DFT results

optB88-vdW run on Cu3AsS4 [P-43m] (remark: doubtful: the average over energy may be far from the value at the Fermi level itself, and can even change the other way) finished: density of states within about 0.4 eV of the Fermi energy = 0.390 states/eV per atom
DFT-LDA run on Hf2ZnAl3 [R-3m] finished: density of states within about 0.4 eV of the Fermi energy = 0.451 states/eV per atom
r2SCAN+SOC run on RuSn2 [I4/mcm], Ti replacing Sn (Ti(Sn)), 1 out of 16 finished: density of states within about 0.4 eV of the Fermi energy = 0.596 states/eV per atom
r2SCAN meta-GGA run on Ta4ScV7 [Cmm2], small pair separation (remark: doubtful: the average over energy may be far from the value at the Fermi level itself, and can even change the other way) finished: density of states within about 0.4 eV of the Fermi energy = 1.295 states/eV per atom
WC run on fcc Ag, substitutional Fe dopant (Fe(Ag)), 1 out of 27 (remark: doubtful) finished: density of states within about 0.4 eV of the Fermi energy = 0.404 states/eV per atom
r2SCAN+SOC run on Hf2V2C3N [C2/m] finished: density of states within about 0.4 eV of the Fermi energy = 0.357 states/eV per atom
HSE06 hybrid DFT run on W2Mo5C7 [P-6m2], Ta substituting for Mo (site 1 of 3), 20% Ta finished: density of states within about 0.4 eV of the Fermi energy = 0.203 states/eV per atom
TM run on CsCl-type IrAl, Pb replacing Al (Pb(Al)), 12.5% Pb-doped finished: density of states within about 0.4 eV of the Fermi energy = 0.568 states/eV per atom
DFT (PBEsol) run on Y2Sc12Se15S [P-4m2] finished: density of states within about 0.4 eV of the Fermi energy = 0.441 states/eV per atom
HSE06 hybrid DFT run on Ta3Pd [Pm-3n] finished: density of states within about 0.4 eV of the Fermi energy = 0.790 states/eV per atom
vdW-DF2 run on Sc4IrCuAuIn [P2/m] finished: density of states within about 0.4 eV of the Fermi energy = 0.698 states/eV per atom
DFT (PBEsol) run on ZrNb5Mo10 [I41/amd], dopants far apart finished: density of states within about 0.4 eV of the Fermi energy = 0.617 states/eV per atom, pair interaction energy (negative = attractive) = 0.071 eV
r2SCAN meta-GGA run on Ti5Ni4P4 [P-1], neutral Ni-on-P antisite (Ni(P)), cell size N_atoms = 26 finished: density of states within about 0.4 eV of the Fermi energy = 0.674 states/eV per atom
HSE06 hybrid DFT run on La2Rh3ZnSi4 [P-4m2], Au replacing Rh (Au(Rh)) (5-fold site), 1 out of 12 finished: density of states within about 0.4 eV of the Fermi energy = 0.427 states/eV per atom
v2-sregTM run on MgRh4Al3 [P4/mmm], neutral Rh-on-Al antisite (Rh(Al)) (site 2 of 3), cell size N_atoms = 32 finished: density of states within about 0.4 eV of the Fermi energy = 0.332 states/eV per atom
r2SCAN meta-GGA run on Zr3TiMoC5 [Cm], neutral C vacancy (site 3 of 5), 30-atom cell finished: density of states within about 0.4 eV of the Fermi energy = 0.258 states/eV per atom
SOGGA run on Ta3RhCo8 [P2/m], Nb replacing Ta (Nb(Ta)) (next to 10 Co and 2 Rh), 1 out of 6 finished: density of states within about 0.4 eV of the Fermi energy = 1.077 states/eV per atom
HSE06 hybrid DFT run on D022 VAl3, La replacing vanadium (La(V)), 1 out of 9 finished: density of states within about 0.4 eV of the Fermi energy = 0.215 states/eV per atom
r2SCAN meta-GGA run on La2Au4Al3Si [P-4m2] finished: density of states within about 0.4 eV of the Fermi energy = 0.460 states/eV per atom
OFR2 run on BaNi3Zn2 [P6/mmm], Ga substituting for Zn, 8.33% Ga finished: density of states within about 0.4 eV of the Fermi energy = 0.505 states/eV per atom
DFT (PBEsol) run on Cr4Rh4Ni5 [I4/m] finished: density of states within about 0.4 eV of the Fermi energy = 1.274 states/eV per atom
r2SCAN meta-GGA run on Ag4Al3 [R3] finished: density of states within about 0.4 eV of the Fermi energy = 0.288 states/eV per atom
r2SCAN meta-GGA run on Heusler MnNi2Sb, neutral vacancy on the Ni sublattice (V(Ni)), cell size N_atoms = 32 finished: density of states within about 0.4 eV of the Fermi energy = 0.477 states/eV per atom, spin polarization near EF = -11.19 %, total spin magnetic moment of the cell = 33.86 Bohr magnetons, maximum local spin moment = 3.881 Bohr magnetons
HSE03 run on Pd3In [Pm-3m] finished: density of states within about 0.4 eV of the Fermi energy = 0.575 states/eV per atom